Simulation summary

DFT (r2SCAN) gives a neutral V_Al center in Al2CoMn in Fm-3m (32-atom cell) a density of states N(E) averaged over approximately E_F ± 0.4 eV of 0.374 states/eV per atom, a spin polarisation near the Fermi level of -11.69 %, a total magnetization of the cell of 33.15 μ_B and a largest local magnetic moment (spin contribution) of 3.646 μ_B.

DFT (r2SCAN) gives a neutral Mo vacancy (site 1 of 4) in Nb3Mo13 in Pm-3m (32-atom cell) (remark: doubtful) a density of states N(E) averaged over approximately E_F ± 0.4 eV of 0.643 states/eV per atom.

hybrid DFT (HSE06) predicts that CrNi24Ge11 in P-62m has a density of states N(E) averaged over approximately E_F ± 0.4 eV of 0.291 states/eV per atom, a spin polarisation near the Fermi level of -3.28 % and a largest local magnetic moment (spin contribution) of 3.357 μ_B.

DFT (PBEsol) predicts that Pb3Ca5 in P63/mcm has a density of states N(E) averaged over approximately E_F ± 0.4 eV of 0.673 states/eV per atom.

DFT (r2SCAN) gives a Li_Zn center in Zn6CuPtBa2 in R-3m (1 in 18) a density of states N(E) averaged over approximately E_F ± 0.4 eV of 0.485 states/eV per atom.

AM05 predicts that Mg4NiCu2 in R-3m has a density of states N(E) averaged over approximately E_F ± 0.4 eV of 0.392 states/eV per atom.

DFT (PBEsol) gives a Ga_As center (5-fold site) in CoRhLaAs2 in P4/nmm (12.5% Ga) a density of states N(E) averaged over approximately E_F ± 0.4 eV of 0.547 states/eV per atom.

DFT (r2SCAN) predicts that a neutral V_Mo center (site 1 of 4) in Mo6NbTi in Amm2 (32-atom cell) has a density of states N(E) averaged over approximately E_F ± 0.4 eV of 0.735 states/eV per atom.

MS0 predicts that a neutral V_Fe center in Fe2LaBa3O9 in P-3m1 (30-atom cell) has a density of states N(E) averaged over approximately E_F ± 0.4 eV of 0.205 states/eV per atom, a spin polarisation near the Fermi level of -90.42 %, a total magnetization of the cell of 12 μ_B and a largest local magnetic moment (spin contribution) of 2.371 μ_B.

DFT (r2SCAN) predicts that CaSr4B3PN5 in Pm (far pair) has a density of states N(E) averaged over approximately E_F ± 0.4 eV of 0.050 states/eV per atom.

HLE17 gives a neutral Y-on-Hf antisite in YHfGe in P4/nmm (24-atom cell) a density of states N(E) averaged over approximately E_F ± 0.4 eV of 0.825 states/eV per atom.

DFT (r2SCAN) predicts that a Lu_Y center in Al2Cu3Y in Cmmm (1 in 6) has a density of states N(E) averaged over approximately E_F ± 0.4 eV of 0.370 states/eV per atom.

optPBE-vdW gives Ga2InTi5 in I4/mcm a density of states N(E) averaged over approximately E_F ± 0.4 eV of 1.321 states/eV per atom.

DFT (PBEsol) predicts that a Bi_Sn center (site 6 of 7) in Sn7Ge2Si5 in Imm2 (1 in 14) (remark: doubtful: it relaxed to a cell whose proportions differ from the given one's by over 8%) has a density of states N(E) averaged over approximately E_F ± 0.4 eV of 0.221 states/eV per atom.

DFT (PBEsol) gives a neutral Ta-on-V antisite in Ta4V3 in P6/mmm (28-atom cell) a density of states N(E) averaged over approximately E_F ± 0.4 eV of 1.000 states/eV per atom.

r2SCAN+rVV10 predicts that a neutral V_Ni center in NiNbSi in Imma (36-atom cell) has a density of states N(E) averaged over approximately E_F ± 0.4 eV of 0.638 states/eV per atom.